{"compound": "Nb2SnSiAs2", "space_group": "P21/m", "system": "2 + 2 superlattice", "method": "DFT-PBEsol", "density of electronic states g(E) within roughly 0.4 eV on either side of the Fermi level [states/eV per atom]": 0.306}
{"compound": "Pd2B", "space_group": "Pnnm", "method": "MACE-MPA-0 (machine-learned potential)", "GH [GPa]": 51.95, "Young's modulus (Voigt–Reuss–Hill average) [GPa]": 142.5, "isotropic Poisson ratio (VRH)": 0.372, "longitudinal acoustic velocity (polycrystalline average) [km s⁻¹]": 5.194, "polycrystalline transverse sound velocity [km s⁻¹]": 2.345, "elastic-constant Debye temperature TD [K]": 333.9}
{"compound": "Sc2SnS", "space_group": "R-3m", "method": "DFT-PBEsol", "density of electronic states g(E) within roughly 0.4 eV on either side of the Fermi level [states/eV per atom]": 0.570}
{"compound": "Pb4Cd2Se3S3", "space_group": "Pmmm", "system": "1 + 1 superlattice", "method": "DFT-HSE06", "mean separation ⟨d⟩ between selenium and its 6 closest neighbors [Å]": 2.963}
{"compound": "CrSCl", "system": "sheet, two layers, turned 180°, Cl over Cl", "method": "LAK", "calculated electronic band gap [eV]": 1.56}
{"compound": "AlB2-type ZrB2", "lab value": "C44 248 GPa (hexagonal), Poisson's ratio 0.144 (AlB2 type), Debye temperature 585 K", "method": "PET-OMat-S (machine-learned potential)", "elastic modulus C44 [GPa]": 250.6, "isotropic Poisson ratio (VRH)": 0.129, "longitudinal acoustic velocity (polycrystalline average) [km s⁻¹]": 9.297, "polycrystalline transverse sound velocity [km s⁻¹]": 6.069, "elastic-constant Debye temperature TD [K]": 910.2}
{"compound": "Zr4C", "space_group": "Pm-3m", "method": "DFT-r2SCAN", "cell length a [Å]": 4.628, "density ρ [g/cm³]": 6.313, "mean NN distance [Å]": 2.506, "mean separation ⟨d⟩ between zirconium and its 2 closest neighbors [Å]": 2.554}
{"compound": "LaCuHgAu", "space_group": "Amm2", "system": "1 + 1 superlattice", "method": "DFT-r2SCAN", "density of electronic states g(E) within roughly 0.4 eV on either side of the Fermi level [states/eV per atom]": 0.534}